Simulation summary

AlIr (Pm-3m), I interstitial defect, I2 partial pressure of 1 bar, provided no compound precipitates by RPBE on rescaled r2SCAN geometries (remark: not checked against measurements; the real crystal is probably full of vacancies, unlike this ideal one; the small cell strains the interstitial, raising its energy) -> log₁₀ solubility of I (I/host atomic ratio) at 100 °C -180.3, log₁₀ solubility of I (I/host atomic ratio) at 400 °C -102.0, log₁₀ solubility of I (I/host atomic ratio) at 800 °C -65.6
In_Hf defect near the interface between amorphous HfO2 and the amorphous In2O3 beneath it, at a depth of 1.3 Å in amorphous HfO2 from interface 1, 6-fold coordinated by O by DFT-HSE06 (remark: one site in one model; involves a charge at which the stack's own anions bond to each other; not converged with the cell's size; this method missed its lab check) -> thermodynamic transition level ε(+1/-1) relative to the valence band maximum of amorphous In2O3 1.60 eV, conduction band minimum of amorphous In2O3 minus the (+1/-1) charge transition level 0.44 eV, thermodynamic transition level ε(+1/-1) relative to the valence band maximum of amorphous HfO2 1.89 eV, conduction band minimum of amorphous HfO2 minus the (+1/-1) charge transition level 3.67 eV
monoclinic HfO2, C dopant on an O site complexed with an O-site vacancy, on O bonded to 4 Hf at 2.20 Å on average and O bonded to 3 Hf at 2.08 Å on average, magnetization 1 μB per cell at charge +1 and 0 μB per cell at charge 0 by DD-r2SCAN + one-dimensional multiphonon theory with HSE06 coupling (remark: one charge is never the lowest (negative U); the host also self-traps holes; from an extrapolated curve; such values missed their lab check badly, and real capture can be far faster) -> direct NMP hole capture cross section, 300 K, charge state 0 2.1e-24 cm²
HfSiO4 (I41/amd), N dopant on an O site complexed with antisite Si on the Hf sublattice, charge -2, spin 1/2, about C1 symmetry, nucleus: O with 2 Si at 1.65 to 1.79 Å and 1 Hf at 2.22 Å, 1.79 Å from the atom with the most spin by DFT-HSE06 -> isotropic hyperfine interaction with the oxygen-17 nucleus -19.6 MHz, axial component of the ¹⁷O hyperfine tensor, (A∥ − A_iso)/2 -6.41 MHz, ¹⁷O nuclear quadrupole coupling e²Qq/h 4.00 MHz, quadrupole asymmetry parameter 0.60, integrated spin magnetization in the atom's Voronoi volume 0.036 electrons, s contribution to the site's PAW-sphere spin magnetisation 0.002 electrons